DFT results

Q: What does r2SCAN give for a missing Si atom (VSi) in yttrium monosilicide (Cmcm, orthorhombic) (remark: this method missed its lab check on diffusion in compounds; uses lower magnetic states in which it wasn't relaxed)?
A: The defect formation energy (effective), E$_{f}$^eff, for the on-stoichiometry crystal at 300 °C is 2.08 eV.

Q: What does PBEsol give for the band of the Al-O stretch of OH bonded to Al (one mode per cell) on OH/H-terminated AlN(10-10) (one OH on each surface Al, one H on each surface N) (0.9 nm² per periodic cell)?
A: The mean length of the bonds involved in the stretch is 1.749 Å.

Q: What does optB88-vdW//rev-vdW-DF2 give for the reaction Ir(cod)* → Ir(cyclo[CCH2CH2CHCHCH2CH2CH])* + H* on Si-terminated IrSi(011) (axes b < a < c) (cod: 1,5-cyclooctadiene) (remark: the same calculation in rev-vdW-DF2 missed its lab check)?
A: The E$_{TS}$ − E$_{IS}$, with the adsorbed reactant as initial state is 1.58 eV.

Q: What does RPBE//rev-vdW-DF2 give for CCCHCCC* dissociation into CHCCC* and C2* on Mo(321)?
A: The E$_{TS}$ − E$_{IS}$, with the adsorbed reactant as initial state is 0.85 eV.

Task: estimate the TASK result for a Si dangling bond (backed by three Si) near the interface of SiO2 on Si(001) under 1.5% biaxial tension (0.9 Å from interface 2 on the Si side) (remark: one site in one model; the same calculation in HSE06 failed its lab check).
Answer: thermodynamic charge-state transition energy (0/-1) from the top of the silicon valence band 0.70 eV

Q: What does transition-state theory on optB88-vdW//r2SCAN+rVV10 give for bis(cyclopentadienyl)dimethylhafnium adsorbed on a full inhibitor layer of 3-hexyne (bound by hexyne → C6H9* + ½ H2; 3.4 per nm²) on pristine W(110) (in-plane cell area 1.48 nm², pressure of the gas 10 Pa) (remark: not checked against measurements; with estimated vibrations)?
A: The log10 of the equilibrium fractional coverage by the intact molecule at 250 °C, ignoring reactions is -7.5.

Q: What does r2SCAN on r2SCAN+rVV10 geometries give for an O atom (in CH3O; bonded to C, and to 3 La of the surface; accepting an H bond from O) of reacted MeOH (split into CH3O (on La) and H (on La and O)) on clean hexagonal La$_{2}$O$_{3}$(0001) (0.83 nm⁻² coverage) (remark: other products may be lower)?
A: The O Bader charge (ground state) is -1.27 e.

Task: estimate the RPBE on rescaled r2SCAN geometries result for an additional O atom in a-Ti$_{42}$Si$_{8}$N$_{50}$ (avg. over cells, w/o ZPE) (remark: not checked against measurements; a learned potential made the glass).
Answer: solution energy per atom at the energetically most favourable site, relative to spin-triplet O$_{2}$(g) -3.95 eV

Q: What does harmonic transition-state theory on optB88-vdW//rev-vdW-DF2 give for the reaction of adsorbed HCl with adsorbed O to give adsorbed OH and adsorbed Cl on the Si-terminated (10-12) surface of NbSi$_{2}$ (remark: the same calculation in rev-vdW-DF2 missed its lab check on barriers; the surface itself rearranges)?
A: The lg(k$_{f}$/s⁻¹) at 200 °C, site-normalised, unit coverages is 10.7, the lg(k$_{f}$/s⁻¹) at 300 °C, site-normalised, unit coverages is 10.8, the lg(k$_{f}$/s⁻¹) at 400 °C, site-normalised, unit coverages is 10.9 and the log10 of the reverse rate constant in s⁻¹ at 300 °C, per site at unit coverages is 5.7.

Task: estimate the RPBE//rev-vdW-DF2 result for HCl* dissociation to Cl* and H* on the Ru(0001) surface (remark: not checked against measurements).
Answer: ΔE$_{rxn}$ (species adsorbed separately) -1.79 eV

Q: What does HSE06 on r2SCAN geometries give for an In atom (neighbours O at 2.10, 2.12, 2.17, 2.21 and 2.41 Å; nearest metal In at 3.18 Å; 2.02 Å from the defect) at an O vacancy (charge +1; the missing O was bonded to 2 In and 1 Zn; nearest metals Zn at 1.9 Å, In at 2.0 Å, In at 2.0 Å, Ga at 3.3 Å and Zn at 3.6 Å) in a-InGaZnO$_{4}$ (cooling rate 3 K/ps) (remark: a learned potential made the glass; this form is never the stable one in HSE06)?
A: The l = 0 component of the spin population in the atom's PAW augmentation sphere is 0.048 electrons, the p-electron spin moment of the atom within its PAW sphere is 0.028 electrons and the d-orbital spin population in the atom's PAW sphere is 0.008 electrons.

Task: estimate the r2SCAN+rVV10 result for a fully strained (unrelaxed in-plane) epitaxial Cu layer on Fe(110) (3 ML).
Answer: work function, φ 4.78 eV, minimum first-layer–substrate Fe distance 2.49 Å, atoms-in-molecules (AIM) charge per atom of the first layer -0.10 e, absolute value of the Hirshfeld-projected spin moment per atom, top layer 0.01 Bohr magnetons and E$_{d}$ − E$_{F}$ of the surface layer -2.54 eV